crystal & system & theory & remark & result \\
\hline
a-SiO2 (4.1 OH/nm²) & reaction O-H* + AlMe3 → O-AlMe2* + CH4 (AlMe3 = trimethylaluminium) at a full inhibitor layer of acetic acid (bound by AcOH + OH* → C2H3O2* + H2O; 3.4 per nm²), less one molecule per cell,, 1.45 nm² surface unit cell, gas-phase pressure of 10 Pa & transition-state theory on optB88-vdW//r2SCAN+rVV10 & not checked against measurements; one patch of a glass that a learned potential made; the slab has a lower form; with estimated vibrations & log10 of the net rate per site in s⁻¹ at 150 °C, ignoring competing reactions 4.4; log10 of the net rate per site in s⁻¹ at 250 °C, ignoring competing reactions 3.7; log10 of the net rate per site in s⁻¹ at 350 °C, ignoring competing reactions 3.0 \\
180° domain wall on (010) in polar orthorhombic (Pca21) HfO2 & with the tetragonal pattern reversed and the polar layers shifted by half a cell, strained across the polar axis by 0% along a and -3% along b & GGA-PBEsol & not checked against measurements & polarisation change across the wall, with oxygen remaining in its cation tetrahedron 119.1 μC/cm2 \\